When Ba3CoN3 (#176) is calculated with r²SCAN, the net spin moment is 0.00 μ_B/atom. We ran r²SCAN on hemusite (Cu6SnMoS8) and found that its net spin moment is 0.00 μ_B/atom. When MgVO3 (P-1) is calculated with r2SCAN+U, the net spin moment is 0.00 μ_B/atom. We ran HSE06+D3 on MgCd4S5 (I-4) and found that its net spin moment is 0.00 μ_B/atom. When TiO(SO4) (titanyl sulfate) (#15) is calculated with r2SCAN+rVV10, the net spin moment is 0.00 μ_B/atom. When Y4Ga2O (Cmce) is calculated with r²SCAN, the net spin moment is 0.00 μ_B/atom. We ran HSE06+D3 on AuSb4Te7 (#164) and found that its net spin moment is 0.00 μ_B/atom. We ran r²SCAN on NdGa3(BO3)4 (R32) (remark: 4f moments left out) and found that its net spin moment is 0.00 μ_B/atom. We ran r2SCAN+U on BaMn2Si2O7 (#15) and found that its net spin moment is 0.00 μ_B/atom. We ran r²SCAN on NaGaP (P-3m1) and found that its net spin moment is 0.00 μ_B/atom. We ran r2SCAN+U on LiVF5 (#15) (remark: the magnetic order is undecided) and found that its net spin moment is 0.14 μ_B/atom. We ran r²SCAN on NiInF6 (#148) (remark: the magnetic order is undecided) and found that its net spin moment is 0.38 μ_B/atom. We ran GGA-PBEsol on Ta6Fe16Si7 (#225) and found that its net spin moment is 0.00 μ_B/atom. We ran r²SCAN on TiRu3O8 (#71) (remark: the magnetic order is undecided) and found that its net spin moment is 0.00 μ_B/atom. When Sc3MgAu4 (R-3m) is calculated with r²SCAN, the net spin moment is 0.00 μ_B/atom. We ran r2SCAN+U on CaMn2SnO6 (#146) and found that its net spin moment is 0.80 μ_B/atom. When TaAl2 (Immm) is calculated with r²SCAN, the net spin moment is 0.00 μ_B/atom. When In5Se8 (#216) is calculated with r2SCAN+rVV10 (remark: the magnetic order is undecided), the net spin moment is 0.04 μ_B/atom. We ran r2SCAN+U+rVV10 on LuWO4 (#2) and found that its net spin moment is 0.00 μ_B/atom. When AgCdVO4 (#62) is calculated with r2SCAN+rVV10, the net spin moment is 0.00 μ_B/atom. We ran r2SCAN+U on PaVO5 (#28) and found that its net spin moment is 0.00 μ_B/atom. When Y3Au4Ga7 (#71) is calculated with r²SCAN, the net spin moment is 0.00 μ_B/atom. We ran r²SCAN on Zn2GeSiAs4 (I-4) and found that its net spin moment is 0.00 μ_B/atom. We ran r2SCAN+rVV10 on Hf3CBi (Cmcm) and found that its net spin moment is 0.00 μ_B/atom.